The reaction H2O(g) → OH* + H* (dissociative adsorption; OH goes to the Ga atom and H to the As atom) at two bonded surface atoms (bare Ga and bare As) on bare A face of GaAs(111) reconstructed with 2×2 periodicity (1.66 nm² surface cell) was studied in transition-state theory on ωB97M-V//r2SCAN+rVV10 (remark: r2SCAN+rVV10 missed its lab check on barriers), where its log10 r (r in s⁻¹ per free site), from the gas phase at 1 Torr and 400 °C equals -4.0, its log10 r (r in s⁻¹ per free site), from the gas phase at 1 Torr and 550 °C equals -2.7, its log10 r (r in s⁻¹ per free site), from the gas phase at 1 Torr and 700 °C equals -1.8, its log₁₀ of the first-order rate constant for reaction from the adsorbed state, in s⁻¹, at 400 °C equals 2.3, its log₁₀ of the first-order rate constant for reaction from the adsorbed state, in s⁻¹, at 550 °C equals 4.1 and its log₁₀ of the first-order rate constant for reaction from the adsorbed state, in s⁻¹, at 700 °C equals 5.3.
Within r2SCAN+rVV10, the ligand transfer F* + SiCl4 → Cl* + SiFCl3, which hands Cl to a top Al atom (originally bonded to 2 O and 2 F; already with 1 Cl in place of as many F) on (0001) surface of fluorinated α-Al₂O₃, 10.2 F atoms/nm² (1.37 nm² surface cell) (remark: not checked against measurements; the starting surface has a lower form) is found to have a pre-reaction adsorption energy, negative for a bound state of -0.39 eV, a ΔE from separated reactants to adsorbed products, prior to desorption of 0.36 eV and an energy of the separated products relative to the separated reactants, in the most stable surface configuration found of 0.75 eV.
An O atom (bonded to 3 In and 1 Ga; 3.12 Å from the defect) at an O vacancy holding two H (charge +2; as one H on metal and a hydroxyl; the missing O was bonded to 2 In and 2 Ga; nearest metals Ga at 1.8 Å, In at 2.4 Å, Ga at 2.4 Å, In at 2.4 Å and Ga at 3.4 Å) in amorphous In-Ga mixed oxide with a molar In-to-Ga ratio of 3:1 was studied in DFT-r2SCAN (remark: not checked against measurements; a learned potential made the glass; without the cell's charged background, about 0.2 eV higher per unit of positive charge; with the core hole its sign may differ), where its initial-state oxygen 1s core-electron binding energy minus its mean value in the film without defects equals 0.44 eV and its initial-state oxygen 1s core-electron binding energy minus that of the same atom without the defect equals 0.08 eV.
The vacancy-vacancy pair (V_Si–V_O) in α-quartz SiO₂ (space group P3₂21, no. 154) (lowest formation energy configuration for each q) was studied in DFT-HSE06 (remark: depends on the cell's size; not checked against measurements), where its shift of the defect formation energy on -1.5% hydrostatic volume change, q = -2, Fermi level pinned at the valence band maximum equals -281 meV, its change in defect formation energy at -2% biaxial strain in the (001) plane for charge state -2, with the Fermi level at the VBM equals -705 meV, its E_form(ε = -1%) − E_form(ε = 0), uniaxial σ ∥ [100], q = -2, E_F = E_V, lowest-energy orientation equals -401 meV and its E_form(ε = +1%) − E_form(ε = 0), uniaxial σ ∥ [100], q = -2, E_F = E_V, lowest-energy orientation equals -27 meV.
Within HSE06 on r2SCAN geometries, an O atom (bonded to 2 In and 2 Zn; 3.98 Å from the defect) at an O vacancy with one H 2.5 Å away (charge -1; as H on metal; the missing O was bonded to 2 In, 1 Ga and 1 Zn; the metals nearest to the vacant site are In at 1.8 Å, In at 1.9 Å, In at 2.7 Å, In at 3.3 Å and Ga at 3.6 Å) in amorphous In-Ga-Zn oxide (In:Ga:Zn = 5:1:3) (remark: such values missed their lab check; a learned potential made the glass; it may ionize in a larger cell; metals trap two of the electrons, and in HSE06 such forms are almost never as stable as charge +1) is found to have a ¹⁷O NMR quadrupolar coupling parameter C_Q of -2.16 MHz.
Within DFT-r2SCAN, boundary diffusion of interstitial F along the [001]-axis Σ5 (310) symmetric tilt grain boundary in CsCl-type IrAl (remark: not checked against measurements) is found to have a migration barrier E_m, [001] direction of 0.74 eV, a migration barrier E_m, [13̄0] direction of 3.67 eV, a migration barrier along the easiest direction, referenced to bulk of 0.25 eV and a migration barrier in the easiest direction minus the bulk's, plus the segregation energy of -3.59 eV.
Within r2SCAN with HSE06 band edges, a Rh-on-Al substitution in cubic AlGa₇As₈ (space group F4̄3m, no. 216) (chemically ordered alloy, growth conditions giving the lowest formation energy, Δμ(Rh) = -1.3 eV, Δμ(Al) = -1.03 eV with respect to elemental Rh and Al) (remark: not checked against measurements) is found to have a defect formation energy at the valence band maximum (q = +2) of 1.99 eV, a defect formation energy at the valence band maximum (q = -1) of 3.50 eV and a defect formation energy at the valence band maximum (q = -2) of 4.89 eV.
An O atom (of a hydroxyl; neighbours Zn at 2.06 Å (which has 4 O), In at 2.17 Å (5 O), In at 2.50 Å (6 O); H at 0.985 Å; 0.98 Å from the defect) at two interstitial H from a split H2 (charge 0; as one H on metal and a hydroxyl; the metals nearest to either H are Zn at 1.7 Å, Zn at 1.8 Å, Zn at 2.2 Å, In at 2.6 Å and In at 2.8 Å) in a-In–Ga–Zn–O with cation ratio In:Ga:Zn = 2:1:3 was studied in DFT-r2SCAN (remark: not checked against measurements; a learned potential made the glass; with the core hole its sign may differ), where its initial-state oxygen 1s core-electron binding energy minus its mean value in the film without defects equals 1.05 eV and its initial-state oxygen 1s core-electron binding energy minus that of the same atom without the defect equals 1.40 eV.
the cubic Ge(100) surface (space group Fd3̄m, no. 227) (slab thickness 19.9 Å, interlayer spacing at the cut 1.42 Å, reconstruction cell 8.03 Å × 8.03 Å, Ge at a depth of 0.83 Å from the outermost atom) was studied in DFT-r2SCAN, where its Bader charge equals 0.03 e and its nearest-neighbour Ge-Ge distance equals 2.445 Å.
Within PBEsol ΔSCF on r2SCAN+rVV10 geometries, a C atom (in C4H12NSi; bonded to 3 H and C; one of 2 alike) of the adsorbed product of the step O-H* + SiH2(NEt2)2 → O-SiH2(NEt2)* + HNEt2 on hydroxyl-covered m-HfO₂(1̄11) with terminal OH at 2.3/nm², bridging OH at 2.3/nm² and H₂O at 2.3/nm² (adsorption density 0.76 nm⁻²) (remark: not checked against measurements; the product may have lower forms) is found to have a core-level C 1s binding-energy shift relative to C bonded to 3 H and C in gaseous SiH2(NEt2)2 of -0.48 eV.
the outward O diffusion step at the Ti₅Si₃(0001) surface terminated by Si and Ti (O adlayer at 10.4 at./nm² (5 at./cell), only the most weakly held atom starting below the surface, from its energetically preferred site within a depth of 2.15 Å to its preferred surface site) was studied in RPBE on rescaled rev-vdW-DF2 geometries (remark: not checked against measurements; the saddle leads to a state with another adatom moved), where its overall activation barrier E_a (not ZPE-corrected) equals 2.08 eV.
A Ga atom (neighbours O at 1.82, 1.82, 1.86 and 1.91 Å; nearest metal Ga at 2.99 Å; 4.97 Å from the defect) at an O vacancy holding one H (charge 0; as H on metal; the missing O was bonded to 1 Ga and 2 Zn; nearest metals Zn at 1.6 Å, Ga at 1.9 Å, Zn at 1.9 Å, Ga at 3.3 Å and Ga at 3.4 Å) in amorphous Ga-Zn mixed oxide with a molar Ga-to-Zn ratio of 1:1 was studied in HSE06 on r2SCAN geometries (remark: a learned potential made the glass; this form is never the stable one in HSE06), where its s-orbital spin population in the atom's PAW sphere equals 0.005 electrons, its p contribution to the atom's net spin in its projector augmented-wave (PAW) sphere equals 0.007 electrons and its d-orbital spin population in the atom's PAW sphere equals 0.002 electrons.
Within DFT-r2SCAN, the S-O pair (S_C–O_C) in 4H-SiC (lowest formation energy configuration for each q) (remark: its two charges lie on unlike sites or axes; not checked against measurements) is found to have a (2+/+) charge transition level above the VBM of 2.13 eV, a pressure derivative of the (+2/+1) level position above the valence-band maximum of 5 meV/GPa and a pressure dependence of the (+2/+1) level depth below E_C, d(E_C − E_T)/dP of -3 meV/GPa.
The vacancy-S pair (V_O–S_O) in monoclinic Ga₂O₃ (3-fold Ga-coordinated O site (mean distance 1.91 Å) and 4-fold Ga-coordinated O site (mean distance 2.01 Å), total magnetic moment 1 μB for q = +3 and 0 μB for q = +2) was studied in DFT-r2SCAN (remark: one charge is never the lowest (negative U); the same atoms are lower as another defect; the pair isn't bound at some charges; one charge would lose its carrier to a band; the host also self-traps holes; such energies were too low in their lab check), where its vertical absorption energy for exciting a valence band electron to the defect at charge +3 equals 0.91 eV.
Dissolved In in TiC (space group Fm-3m) (rich limits set by the pure elements or spontaneous vacancies, ignoring other compounds) was studied in RPBE on r2SCAN geometries (remark: not checked against measurements), where its Q_int (equilibrium, Ti-rich, from the most stable site) equals 7.70 eV and its Q_int (equilibrium, C-rich, from the most stable site) equals 8.16 eV.
Within PW6B95-D3(BJ)//ωB97X-D3(BJ), the reactant-side complex in the gas-phase protolytic ligand exchange MoI₄ + CH₃CH(CH₃)OH → Mo(CH₃CH(CH₃)O)I3 + HI (in the S = 1 spin state) (remark: not checked against measurements) is found to have a H − H(separated reactants) at 298 K of -62.9 kJ/mol.